Calculated properties

the gas-phase dissociative ionization e⁻ + SnCl3(NC4H8) → SnCl3⁺ + NC4H8 + 2 e⁻ (ligand: pyrrolidino) was studied in B2GP-PLYP-D3(BJ)//ωB97X-D3(BJ) (remark: not checked against measurements), where its 0 K thermochemical limit for the reaction equals 11.23 eV.

the gas-phase dissociative ionization e⁻ + WCp2 → WCp + Cp⁺ + 2 e⁻ was studied in PBE0-D3(BJ)//ωB97X-D3(BJ) (remark: not checked against measurements; a ground state's spin is unsure; a structure keeps a stray imaginary mode), where its 0 K thermochemical limit for the reaction equals 14.08 eV.

Within PBE0-D3(BJ)//ωB97X-D3(BJ), the gas-phase dissociative ionization e⁻ + SnCl3(SMe) → SnCl2(SMe)⁺ + Cl + 2 e⁻ (remark: not checked against measurements) is found to have a 0 K thermochemical limit for the reaction of 11.37 eV.

Within CCSD(T)//ωB97X-D3(BJ), the gas-phase EI fragmentation pathway SiHF$_2$Br + e⁻ → SiF$_2$Br + H⁺ + 2e⁻ (remark: not checked against measurements) is found to have a 0 K thermochemical limit for the reaction of 17.70 eV.

the ionizing electron–Te(CF$_3$)$_2$ collision producing Te(CF$_3$) + CF$_3$⁺ + 2e in the gas phase was studied in PBE0-D3(BJ)//ωB97X-D3(BJ) (remark: not checked against measurements), where its 0 K thermochemical limit for the reaction equals 11.16 eV.

the dipolar dissociation (DD) channel e⁻ + HfCl$_3$(NCO) → Cl⁻ + [HfCl$_2$(NCO)]⁺ + e⁻ (gas phase) was studied in B2GP-PLYP-D3(BJ)//ωB97X-D3(BJ) (remark: not checked against measurements), where its 0 K thermochemical limit for the reaction equals 9.33 eV.

the dissociative attachment of a free electron to PH$_2$F (gas phase, products PH$_2$⁻ and F) was studied in r²SCAN-D4//ωB97X-D3(BJ) (remark: not checked against measurements), where its 0 K thermochemical limit for the reaction equals 3.48 eV.

dissociative electron attachment to gas-phase W(CO)$_2$(PH$_3$) producing W(CO)$_2$⁻ and PH$_3$ was studied in B2GP-PLYP-D3(BJ)//ωB97X-D3(BJ) (remark: not checked against measurements), where its 0 K thermochemical limit for the reaction equals 0.68 eV.

Within PBE0-D3(BJ)//ωB97X-D3(BJ), the gas-phase dissociative electron attachment e⁻ + MoOBr → MoBr⁻ + O (remark: not checked against measurements) is found to have a 0 K thermochemical limit for the reaction of 4.64 eV.

Within B2GP-PLYP-D3(BJ)//ωB97X-D3(BJ), the gas-phase dissociative ionization e⁻ + TMCTS → C4H15O4Si4⁺ (SMILES C[Si]1O[SiH](C)O[SiH](C)O[SiH](C)O1) + H + 2 e⁻ (parent molecule: 2,4,6,8-tetramethylcyclotetrasiloxane) (remark: not checked against measurements) is found to have a 0 K thermochemical limit for the reaction of 9.67 eV.

the gas-phase dissociative ionization e⁻ + WO(OH) → WO⁺ + OH + 2 e⁻ was studied in PBE0-D3(BJ)//ωB97X-D3(BJ) (remark: not checked against measurements), where its 0 K thermochemical limit for the reaction equals 12.73 eV.

the dissociative attachment of a free electron to CClI$_3$ (gas phase, products CI$_3$⁻ and Cl) was studied in PBE0-D3(BJ)//ωB97X-D3(BJ) (remark: not checked against measurements), where its 0 K thermochemical limit for the reaction equals 0.39 eV.

Within ωB97M-V//ωB97X-D3(BJ), the gas-phase ion-pair formation e⁻ + Sb(NMe2)3 → Sb(NMe2)2⁺ + NMe2⁻ + e⁻ (remark: not checked against measurements) is found to have a 0 K thermochemical limit for the reaction of 7.92 eV.

Within B2GP-PLYP-D3(BJ)//ωB97X-D3(BJ), the gas-phase dissociative ionization e⁻ + HiPr-fmd → CH3CHNCHNHCH(CH3)2⁺ + CH3 + 2 e⁻ (parent molecule: N,N'-diisopropylformamidine) (remark: this method's mean absolute error is over its lab check's limit) is found to have a 0 K thermochemical limit for the reaction of 8.64 eV.

Within ωB97M-V//ωB97X-D3(BJ), the Zr(OH) + F⁻ channel of DEA to gaseous ZrF(OH) (remark: not checked against measurements; a ground state's spin is unsure) is found to have a 0 K thermochemical limit for the reaction of 3.24 eV.

Within PBE0-D3(BJ)//ωB97X-D3(BJ), the gas-phase dissociative ionization e⁻ + ZnEt(NEt2) → Zn(NEt2) + C2H5⁺ + 2 e⁻ (remark: not checked against measurements) is found to have a 0 K thermochemical limit for the reaction of 11.06 eV.